Calculated properties

rutile-structured TiO<sub>2</sub> with Al-for-Ti and Cl-for-O substitutions (1 and 1, respectively, per 16-f.u. supercell), lowest-energy configuration found, relaxed to zero stress, space group Cm / r2SCAN+rVV10 (remark: not checked against measurements; the rutile cell can't hold a distortion that may lower it) / O character of the VBM: 0.94 / Ti weight at the conduction band minimum (CBM): 0.94 / O weight at the conduction band minimum (CBM): 0.06
PH<sub>3</sub> on an AlN(0001) slab with NH<sub>2</sub> on three out of four top Al atoms and NH<sub>3</sub> on the others, adsorbed as the whole molecule, 1.00 per square nanometre / RPBE-D3//r2SCAN+rVV10 (remark: not checked against measurements; the slab has an unscreened polarization field) / adsorption energy E<sub>ads</sub> (negative = exothermic): -0.22 eV
2H-tungsten diselenide, oxygen dopant on a selenium site (OSe), 2H polytype, at the measured lattice, charge 0, C3v symmetry, local vibrational mode: the 3rd highest of 3, mostly of atoms other than the defect's O, in a phonon gap / r2SCAN (remark: its lab check passed, but had no case like this) / ω<sub>harm</sub>: 157 cm-1
Hf<sub>0.5</sub>Zr<sub>0.5</sub>O<sub>2</sub> (orthorhombic, (100) orientation) on SiO<sub>2</sub> (amorphous), Si atom (bonded to 4 O at 1.60 to 1.63 Å; 0.6 Å into the amorphous SiO2 from the interface) in a stack / r2SCAN ΔSCF on HSE06 geometries (remark: atoms' shifts narrowly missed their lab check; one small model of the interface; the alloy is an ordered stand-in; the frozen core made Si's shifts 12% too large in test molecules) / ΔBE(Si 2p) vs. the amorphous SiO<sub>2</sub> interior mean: -0.88 eV
polar Pca2₁ phase of Hf<sub>0.5</sub>Zr<sub>0.5</sub>O<sub>2</sub> with 12.5 cat.% Ti, 0 GPa, Hf<sub>14</sub>Zr<sub>14</sub>Ti<sub>4</sub>O<sub>64</sub> quasirandom supercell, single configuration, single domain, 1-axis on the long axis, 3-axis on the polarization vector as defined from cubic fluorite / r2SCAN (remark: not checked against measurements; functionals disagree widely) / e33 piezoelectric coefficient: -2.26 C m⁻²
silicon at the Σ3 (112)[1-10] symmetric tilt grain boundary in fcc rhodium, area per solute atom of 0.71 nm² / r2SCAN (remark: only its sign was checked against measurements) / ΔW<sub>sep</sub> per solute atom (Rice-Wang), solute at the most stable site of either fracture surface, negative for embrittlement: -0.44 eV / segregation-induced change in ideal work of fracture per unit area, solute at its most stable site on either fracture surface: -0.10 J m⁻²
CCHCHCCHCC* → CCHCHC* + CHCC* on Mo(110) / rev-vdW-DF2 (remark: this method missed its lab check) / activation barrier relative to the adsorbed reactant: 1.08 eV
fluorinated monoclinic-phase ZrO<sub>2</sub>(-111) in a rearranged configuration carrying F, with O atoms replaced at an areal density of 2.3 nm⁻², each by 2 F, reaction O(surface) + 2 HF(g) → 2 F(surface) + H2O(g), 1.33 nm² supercell / RPBE//r2SCAN+rVV10 (remark: not checked against measurements; a rebuilt layer, which a real surface needn't reach) / average reaction energy from zero to this coverage: -1.10 eV / coverage-averaged reaction energy, 1.5 nm⁻² → this coverage: -0.59 eV
wurtzite gallium nitride in P6<sub>3</sub>mc, hexagonal, boron dopant on a gallium site neighboring interstitial nitrogen (B<sub>Ga</sub>–N<sub>i</sub>), charge +1, spin 1, about Cs symmetry, nucleus: N with 1 N at 1.27 Å and 2 Ga at 1.96 Å, part of the defect, 1.27 Å from the atom with the most spin / HSE06 / N<sub>p</sub>↑ − N<sub>p</sub>↓ in the atom's PAW sphere: 0.507 electrons
amorphous In-Ga-Zn oxide (In:Ga:Zn = 2:1:1), O atom (bonded to 1 In and 2 Zn at 1.89 to 2.07 Å), defect-free, quenched sample 7 / LAK on r2SCAN geometries (remark: such values missed their lab check; a learned potential made the glass) / C_Q(¹⁷O): 2.59 MHz
γ-indium monoselenide in R3m, rhombohedral, fluorine dopant on a selenium site (FSe), substitutional site 3a, coordination number 3 with In ligands, mean bond length at the site 2.65 Å / HSE06 / nearest-neighbour distance d<sub>NN</sub> of F (neighbour: In), charge +1: 2.36 Å / F displacement from the ideal lattice site, charge state +1: 0.91 Å / nearest-neighbour distance d<sub>NN</sub> of F (neighbour: In), charge -1: 2.09 Å / F displacement from the ideal lattice site, charge state -1: 0.93 Å
gas-phase reaction WCl5 + HOSiH2OSiH2OH → W(OSiH2OSiH2OH)Cl4 + HCl, second reactant: a molecular model of a pair of neighbouring silanols; surface modeled: silica / ωB97M-V//ωB97X-D3(BJ) (remark: not checked against measurements; a proton relay through the neighboring OH wasn't searched, and can be far lower; strong spin-orbit coupling is left out) / activation enthalpy at 298 K relative to the separated reactants on the doublet surface: -21.5 kJ/mol
restructured surface of fluorine-containing amorphous Al<sub>2</sub>O<sub>3</sub> following exchange of 2.7 oxygen atoms per nm² for 2 F apiece, reaction O(surface) + 2 HF(g) → 2 F(surface) + H2O(g), 1.11 nm² supercell / RPBE//r2SCAN+rVV10 (remark: not checked against measurements; one patch of a glass that a learned potential made) / average reaction energy from zero to this coverage: -1.18 eV / coverage-averaged reaction energy, 1.8 nm⁻² → this coverage: -1.31 eV
amorphous 3:1:2 indium-gallium-zinc oxide, Zn atom (bonded to 4 O; 2.68 Å from the defect) at an O vacancy (charge +2; the missing O was bonded to 1 In, 1 Ga and 2 Zn; nearest metals Zn at 2.3 Å, In at 2.7 Å, Zn at 2.7 Å, Ga at 2.9 Å and Ga at 3.3 Å) / r2SCAN (remark: such values missed their lab check; a learned potential made the glass; the sign means little, as η is near 1) / C_Q(⁶⁷Zn): -24.0 MHz / electric-field-gradient (EFG) asymmetry η: 0.95
zinc-blende gallium phosphide, nitrogen dopant on a phosphorus site (NP), charge 0, Td symmetry, local vibrational mode: the only one, 3-fold degenerate / r2SCAN / ω<sub>harm</sub>: 479 cm-1 / harmonic wavenumber for a supercell of 64 lattice sites with single-k-point sampling: 486 cm-1 / localised-mode wavenumber in the harmonic approximation for ¹⁵N rather than ¹⁴N on the defect's N site: 464 cm-1
production of PF3⁻ plus Mo(CO)3 by dissociative attachment of a free electron to vapor-phase Mo(CO)3(PF3) / PBE0-D3(BJ)//ωB97X-D3(BJ) (remark: not checked against measurements) / thermodynamic threshold energy at 0 K: 1.70 eV
Se-doped GaAs (F-43m, 6.25% of As sites substituted, 1.4×10²¹ cm⁻³), periodically repeated neutral dopants, lattice constants fixed at the undoped r2SCAN values, no SOC / r2SCAN (remark: the same calculation in HSE06 missed its lab check; the sampled k-points may miss some valleys) / increase in the absorption threshold energy on adding the same number of electrons to the undoped host in jellium: 0.943 eV / optical effective mass for the same electron doping modelled by a uniform neutralising background instead of dopants: 0.233 m_e / unscreened plasma frequency of the undoped host with the same number of electrons in a jellium background: 2.85 eV
single Co atom adsorbed on Ir(100) / transition-state theory on r2SCAN+rVV10 (remark: this method missed its lab check on barriers) / adatom hop rate per path along the easy diffusion direction at 25 °C: 0.0015 s⁻¹ / adatom hop rate per path along the easy diffusion direction at 100 °C: 1.9 s⁻¹ / adatom hop rate per path along the easy diffusion direction at 250 °C: 7100 s⁻¹ / adatom hop rate per path along the easy diffusion direction at 400 °C: 660000 s⁻¹
gaseous IF5, name: iodine pentafluoride / ωB97M-V//ωB97X-D3(BJ) / I 5p AO contribution to the excess-electron MO (optimized anion): 49 % / F 2p AO contribution to the excess-electron MO (optimized anion): 44 % / I 5s AO contribution to the excess-electron MO (optimized anion): 4 % / RMS orbital radius of the additional electron in the relaxed negative ion: 1.7 Å
hydroxyl-terminated monoclinic HfO<sub>2</sub>(-111) with 2.3 terminal and 2.3 bridged OH per nm², band of the O-H stretch of OH bonded to Hf (one mode per cell) at the reacting site before the step O-H* + HfBr4 → O-HfBr3* + HBr, 1.3 nm² surface cell / r2SCAN+rVV10 (remark: such values missed their lab check in r2SCAN+rVV10) / harmonic vibrational wavenumber ν̃: 3809 cm-1 / Morse estimate of the anharmonic vibrational wave number: 3623 cm-1 / harmonic band position after H → D exchange: 2772 cm-1
solid Rh(C5H6ClO2)3 (C5H6ClO2 has SMILES CC(=O)C(Cl)=C(C)[O-]), molecular crystal, SG C2/c, 2 f.u./primitive cell, hypothetical packing modeled on the Fe analog / rev-vdW-DF2 / mean distance between bonded rhodium and oxygen atoms: 2.002 Å / closest intermolecular Cl···H contact: 2.67 Å / shortest H···H contact between neighboring molecules: 2.23 Å / closest intermolecular O···H contact: 2.58 Å / closest intermolecular Rh···C contact: 4.13 Å
second transition state in the aqueous cleavage of the Si-O bond of Si(OSiH3)2(CH3)-OSiH3 (a cluster model of a low-k organosilicate) by HF2⁻, 3 further explicit waters, etchant at 1 mol/L, associative path; at this point: Si-O breaks and H transfer / ωB97M-V/SMD//B3LYP-D4 / Si-O Wiberg bond order (bond to the leaving group): 0.27 / intrinsic atomic orbital (IAO) charge on the Si center: 1.82 e / leaving O atom charge (IAO): -0.90 e
gas-phase ion-pair formation e⁻ + GeEtCl2 → GeCl2⁻ + C2H5⁺ + e⁻ / CCSD(T)//ωB97X-D3(BJ) (remark: not checked against measurements) / thermodynamic threshold energy at 0 K: 7.84 eV
the gas-phase reaction EtCpH → cyclo[C(CHCH3)CHCHCHCH] + H2, EtCpH: 1-ethylcyclopentadiene / optB88-vdW//PBE0-D3(BJ) (remark: the same calculation in ωB97M-V missed its lab check on main-group barriers) / activation enthalpy ΔH‡ at 298 K, one step: 347.7 kJ/mol